According to DFT-r2SCAN, ordered Ba0.3Ca0.7 [C2/m] has a formation energy of 0.0 eV atom⁻¹.
According to DFT-r2SCAN, Y3Rh7As4 [C2/m] has a formation energy of -1.0 eV atom⁻¹.
At the DFT-r2SCAN level, Al7 Ga6 Y4 [Im-3m] shows a formation energy of -0.5 eV atom⁻¹.
According to DFT-r2SCAN, CdHfGeO5 [C2/c] has a formation energy of -2.4 eV atom⁻¹.
At the DFT-r2SCAN level, As4 Ca3 Ni4 [Immm] shows a formation energy of -0.8 eV atom⁻¹.
According to DFT-r2SCAN, Ge1 S2 Sr1 [Pmc2_1] has a formation energy of -1.4 eV atom⁻¹.
At the r2SCAN+rVV10 level, olivine-type Mn2GeTe4 shows a formation energy of -0.3 eV atom⁻¹.
According to DFT-r2SCAN, Ge5 Sr1 [Imma] has a formation energy of -0.1 eV atom⁻¹.
At the DFT-r2SCAN level, Mo1 O4 Tl2 [C2] shows a formation energy of -1.7 eV atom⁻¹.
At the DFT-r2SCAN level, ordered V3Ga0.5Al0.5 [Pm-3] shows a formation energy of -0.2 eV atom⁻¹.
At the DFT-r2SCAN level, Ga1 Mg2 Sr2 [C2/c] shows a formation energy of -0.2 eV atom⁻¹.
At the DFT-r2SCAN level, Cu4 S4 Sc1 [I-42m] shows a formation energy of -0.7 eV atom⁻¹.
According to DFT-r2SCAN, Ir1 S1 Sb1 [Pbca] has a formation energy of -0.6 eV atom⁻¹.
According to DFT-r2SCAN, Nb4 Sn1 Ta1 [C2/m] has a formation energy of -0.1 eV atom⁻¹.
At the r2SCAN+rVV10 level, RbIrCl6 [R-3m] shows a formation energy of -1.0 eV atom⁻¹.
According to r2SCAN+U, FeSO4·2H2O [Pccn] has a formation energy of -1.4 eV atom⁻¹.
At the r2SCAN+rVV10 level, Sr2CuO2IBr [I4mm] shows a formation energy of -2.1 eV atom⁻¹.
According to DFT-r2SCAN, Y8P3NS3 [R-3m] has a formation energy of -1.9 eV atom⁻¹.
According to DFT-r2SCAN, Bi1 F1 O1 [P2_1/c] has a formation energy of -1.9 eV atom⁻¹.
According to DFT-r2SCAN, L21 Ru2MnSi has a formation energy of -0.6 eV atom⁻¹.
At the r2SCAN+rVV10 level, Ce1 Nd1 Rb2 Se4 [P2/m] shows a formation energy of -2.0 eV atom⁻¹.
According to DFT-r2SCAN, Y2FeZnC [P4/mmm] has a formation energy of -0.4 eV atom⁻¹.
According to DFT-r2SCAN, La1 Mn1 Si2 [P2_1/m] has a formation energy of -0.6 eV atom⁻¹.
At the DFT-r2SCAN level, Pd1 Sb2 Sr1 Zn1 [P4/nmm] shows a formation energy of -0.7 eV atom⁻¹.